Calculated properties

SrAu2Ga2 (space group Cmme), Ge-for-Ga substitution (5-fold site), on 1 of 12 sublattice sites by r2SCAN → substitution energy 0.22 eV
AuPSe4 (space group P-1), Ge-for-P substitution, on 1 of 6 sublattice sites by HSE06+D3(BJ) → substitution energy 0.59 eV
Nb3B4 (space group C2/m), Cd-for-Nb substitution (7-fold site), on 1 of 15 sublattice sites by r2SCAN → substitution energy 3.92 eV
Zr6AgIn (space group Pm-3), Mg-for-In substitution, on 1 of 4 sublattice sites by PBEsol → substitution energy 1.51 eV
stannite Cu2CdGeSe4 (space group I-42m), Sn substituting for Cu, 1 in 8 by r2SCAN → substitution energy 1.90 eV
Ca2Pt2In3Sn (space group Cm), Na-for-Ca substitution (next to 8 In, 3 Pt and 2 Sn), on 1 of 8 sublattice sites by PBEsol → substitution energy 1.28 eV
SnGe11 (space group P1), Sb-for-Ge substitution (site 9 of 11), on 1 of 33 sublattice sites by PBEsol → substitution energy 0.68 eV
FePSe (space group P21/c), Si-for-P substitution, on 1 of 12 sublattice sites by SOGGA (remark: doubtful: it includes the strain energy of another functional's geometry) → substitution energy 0.81 eV
ZrNb2VN4 (space group Pmm2), Ti-for-Nb substitution (site 1 of 2), on 1 of 8 sublattice sites by r2SCAN → substitution energy -1.00 eV
Au7ZnIn2Sb2 (space group Fmmm), Pt-for-Au substitution (6-fold site), on 1 of 14 sublattice sites by vdW-DF2 (remark: doubtful: it includes the strain energy of another functional's geometry) → substitution energy -0.72 eV
V2Se (space group P4/nmm), I-for-Se substitution, on 1 of 8 sublattice sites by rVV10 → substitution energy 1.22 eV
full-Heusler MnCo2Ge, Mg-for-Mn substitution, on 1 of 8 sublattice sites by PET-OMat-S (machine-learned potential) → substitution energy 0.40 eV
β-MoSi2, Cd-for-Si substitution, on 1 of 18 sublattice sites by LDA (remark: doubtful: it includes the strain energy of another functional's geometry) → substitution energy 2.10 eV
stannite Cu2ZnGeS4 (space group I-42m), Ir substituting for Zn, 1 in 4 by r2SCAN → substitution energy 2.87 eV
fluorite-type CoSi2 (space group Fm-3m), Mg-for-Si substitution, on 1 of 16 sublattice sites by PBEsol → substitution energy 1.63 eV
kesterite-type Cu2ZnGeTe4, Zr-for-Cu substitution (site 2 of 2), on 1 of 8 sublattice sites by r2SCAN → substitution energy -0.04 eV
wolframite-type MgWO4 (space group P2/c), Bi substituting for Mg, 1 in 4 by HSE06 (remark: doubtful: it includes the strain energy of another functional's geometry) → substitution energy 5.95 eV
FeAl6Ge2 (space group P31m), Si-for-Ge substitution, on 1 of 12 sublattice sites by r2SCAN → substitution energy -0.06 eV
Nb2AlC MAX phase (space group P63/mmc), Ge substituting for Nb, 1 in 16 by r2SCAN → substitution energy 4.40 eV
YNpSb2 (space group P4/mmm), La substituting for Np, 1 in 8 by PBEsol → substitution energy -2.44 eV
Sc5O2 (space group P-1), vanadium-for-Sc substitution (site 3 of 3), on 1 of 20 sublattice sites by r2SCAN → substitution energy 1.26 eV
Hf3Si2 (space group P4/mbm), Na substituting for Hf (6-fold site), 1 in 18 by PBEsol → substitution energy 3.38 eV
wurtzite MgSe (space group P63mc), Si-for-Se substitution, on 1 of 36 sublattice sites by r2SCAN → substitution energy 5.76 eV
hexagonal Mn3Ga, W-for-Ga substitution, on 1 of 6 sublattice sites by BLYP (remark: not the ground state; doubtful: it includes the strain energy of another functional's geometry) → substitution energy 0.78 eV